DFT results

HSE06 ΔSCF on r2SCAN geometries predicts that Si on Al's site next to interstitial O in α-Al2O3 (R-3c) (charge -1, atom: Al with 7 O at 1.82 to 2.36 Å, 2.0 Å from the defect) (remark: such values missed their lab check, which had only other elements) has a core-level Al 2p binding-energy shift (relative to the perfect crystal) of -0.24 eV. LAK on r2SCAN geometries gives an O atom (neighbours Ga at 1.82 Å (which has 3 O), Zn at 1.89 Å (4 O), Ga at 1.95 Å (5 O); 3.1 Å from the defect) at an O vacancy holding one H (charge 0; as H on metal; the missing O was bonded to 3 Ga; nearest metals Ga at 1.7 Å, Ga at 1.7 Å, Ga at 2.0 Å, Ga at 3.3 Å and Zn at 3.4 Å) in a-GaZnO (Ga:Zn = 2:1) (remark: a learned potential made the glass; this form is never the stable one in HSE06) a net s spin on the atom (in its PAW sphere) of 0.007 electrons and a net p spin on the atom (in its PAW sphere) of 0.079 electrons. HISS gives an O vacancy near the interface of SiO₂ on Si-strained Si₀.₇₅Ge₀.₂₅(110) (0.6 Å into the amorphous SiO2 from interface 2, at a site bonded to 2 Si) (remark: one site in one model; one charge is only metastable; the same calculation in HSE06 missed its lab check) a transition level above valence band of Si0.75Ge0.25 (+1/0) of -2.77 eV. ωB97M-V//ωB97X-D3(BJ) gives the gas-phase dissociation SiEt3Cl⁺ → SiEt3 + Cl⁺ (remark: not checked against measurements) a dissociation energy at 0 K of 9.10 eV. transition-state theory with Eckart tunneling on ωB97M-V//ωB97X-D3(BJ) gives the protolytic elimination of HF from NbF₅ + HCl to form NbClF₄ in the gas phase (remark: this method missed its lab check on rates) a log10 of the reaction probability per collision (100 °C, high-pressure limit) of -7.9, a log10 of the reaction probability per collision (200 °C, high-pressure limit) of -7.0, a log10 of the reaction probability per collision (300 °C, high-pressure limit) of -6.4 and a log10 of the reaction probability per collision (400 °C, high-pressure limit) of -6.0. r2SCAN+rVV10 predicts that 2D NbOBr₂ (monolayer, NbOI₂ prototype) (at +4% strain along the halogen-bridged axis with the other axis held, uniform polarization reversal at fixed lattice) (remark: not checked against measurements) has a switching barrier of 13.82 meV per 8-atom cell. r2SCAN+rVV10 gives Pca2₁ ZrO₂ with 3.12% Mg on cation sites, compensated by vacancies on 1.56% of O sites (clamped to the polar phase's (001) plane at 0% biaxial strain, in its own lowest orientation, one quasi-random Zr31MgO63 cell) a mean Bader charge of Mg of 1.77 e, a mean Bader charge of Zr of 2.69 e and a mean Bader charge of O of -1.35 e. r2SCAN on r2SCAN+rVV10 geometries predicts that a surface Mo atom (bonded to 10 Mo, and to O of the adsorbate; 0.1 Å above the adsorbate-free surface's top heavy atom; one of 3 alike) beside the adsorbed product of the step OH* → O* + H* (earlier: OH is adsorbed alone) on Mo(110) (clean surface) (coverage 0.89 per nm²) (remark: the product may have lower forms) has a Bader charge of Mo (ground state) of 0.31 e, a Bader charge of Mo (with the core hole, counting its charge) of -0.12 e and a range of the initial-state Mo 3d5/2 shifts over the like atoms (highest less lowest) of 0.23 eV. LAK on r2SCAN geometries predicts that an O atom (bonded to 2 Ga and 1 Zn at 1.84 to 1.92 Å) in InGaZnO₄ in a low-density amorphous state at 5.24 g/cm³ (defect-free, quenched sample 6) (remark: such values missed their lab check; a learned potential made the glass) has a quadrupole coupling C_Q of ¹⁷O of 4.04 MHz. r2SCAN+rVV10//rev-vdW-DF2 predicts that solid Zn(tmeda)(C3F5O2)(Et) (C3F5O2 has SMILES O=C([O-])C(F)(F)C(F)(F)F) (molecular crystal, space group P21/c, 4 formula units per primitive cell) (remark: the same calculation in rev-vdW-DF2 missed its lab check on differences between like compounds) has a static sublimation energy (no vibrations) of 137.3 kJ/mol and a sublimation enthalpy at 298 K (estimated as the static energy minus 2RT) of 132.4 kJ/mol. RPBE//r2SCAN+rVV10 predicts that the reaction PH3(g) → PH2* + H* (dissociative adsorption) at the two atoms of one dimer (bare Si and bare Si) on clean 2×1-reconstructed Si(001) surface with one As atom at the nearest like surface site to which the reaction site is not bonded (2.36 nm² cell) (remark: r2SCAN+rVV10 missed its lab check on barriers) has a transition-state energy (relative to the separated reactants) of -0.03 eV and a reverse barrier of 1.79 eV. HSE06 gives interstitial O in a stack of orthorhombic Hf0.5Zr0.5O2 between TiN(111) electrodes (2.6 Å inside the electrode from interface 1, 6.3×10¹³ per cm²) (remark: one site in one model; only metastable here; run without spin; not checked against measurements) a formation energy at the electrode's Fermi level (against O2 molecules) of 1.28 eV. RPBE//rev-vdW-DF2 gives the bond scission of adsorbed Al(CH₃)I₂ that gives Al(CH₃)I* and I* on copper (111) an activation barrier from the adsorbed reactant of 0.05 eV and an energy of the transition state relative to the gas-phase reactant of -0.81 eV. CCSD(T)//ωB97X-D3(BJ) gives the gas-phase electron-impact dissociative ionization MoH₂Cl₃ + e⁻ → MoH₂Cl₂⁺ (rearranged) + Cl + 2e⁻ (remark: not checked against measurements; a ground state's spin is unsure) a thermochemical threshold energy at 0 K of 12.05 eV. HSE06 on r2SCAN geometries gives an O atom (bonded to 3 In and 1 Ga; 3.26 Å from the defect) at an O vacancy holding one H (charge +1; as H on metal; the missing O was bonded to 2 In, 1 Ga and 1 Zn; nearest metals In at 2.0 Å, In at 2.2 Å, Ga at 2.3 Å, Zn at 2.9 Å and Ga at 3.3 Å) in amorphous In-Ga-Zn-O (In:Ga:Zn = 3:1:2) (remark: such values missed their lab check; a learned potential made the glass; the sign means little, as η is near 1) a quadrupole coupling C_Q of ¹⁷O of -3.59 MHz. rev-vdW-DF2 predicts that TiCpCl3 adsorbed on Si-terminated TiSi(210) (axes b < c < a) (remark: this method missed its lab check on binding energies) has a harmonic free energy of adsorption at 10 Pa (200 °C) of -0.64 eV, a harmonic free energy of adsorption at 10 Pa (300 °C) of -0.36 eV and a harmonic free energy of adsorption at 10 Pa (400 °C) of -0.07 eV.